DFT results

crystal	symmetry	case	method	remark	result
YScSe2(11-20) surface	R3m, No. 160	5.7 Å thick	r²SCAN+SOC	doubtful: it includes the strain energy of another functional's geometry	surface energy γ 0.99 J/m2
Sc2Fe2CSn2(010) surface	C2/m, No. 12	6.7 Å thick	PBEsol	-	work function φ 3.91 eV
Hf4SiN2	Cmcm	neutral Hf interstitial, 42-atom cell, from the pure elements	SG4	doubtful: it includes the strain energy of another functional's geometry	ΔE_f 7.03 eV
ordered Si0.5Sn0.5(001) surface	P4322, No. 95	d_slab = 4.5 Å, hydrogen termination	MS-B86bl	-	valence band maximum below the vacuum level 5.53 eV